DFT results

Ca2Zn2In in P4/mbm by optPBE-vdW -> N(E) within ~0.4 eV of E_F 0.602 states/eV per atom
HfSnS2Te2 in Cm, neutral Sn vacancy (next to 4 S and 2 Te), 36-atom cell by rev-vdW-DF2 (remark: doubtful: a reported test of magnetic order or of stability may not show what is said of it) -> N(E) within ~0.4 eV of E_F 0.159 states/eV per atom
WMoGe4, (110)-oriented film, ca. 9 Å thick, outermost molybdenum exchanged for tantalum by HSE06 -> N(E) within ~0.2 eV of E_F 0.494 states/eV per atom
WSnS2Se2, Te substituting for Se (2-fold site) in a sheet, 8.33% Te by BEEF-vdW (remark: doubtful) -> work function Φ 5.94 eV
Ra2LuSbO6 in Fm-3m, neutral Lu self-interstitial, 30 atoms per supercell, pure elements as reference by HSE06 (remark: doubtful: it includes the strain energy of another functional's geometry) -> formation enthalpy 9.31 eV
rutile MoO2 (1 1 0) surface in P4_2/mnm, thickness t = 6.9 Å by SCAN+rVV10 -> work function Φ 5.86 eV; vs expt.: MoO2 (P21/c): work function 5.9 eV (photoemission spectroscopy)
C15 NbCr2 in Fd-3m, Cr-site Sn, 1-in-16 replacement by rVV10 (remark: doubtful: it includes the strain energy of another functional's geometry) -> substitution energy 0.68 eV
Nb8Rh in I4/mmm, (110) surface, 6.8 Å film by PBEsol -> surface energy σ 2.70 J m-2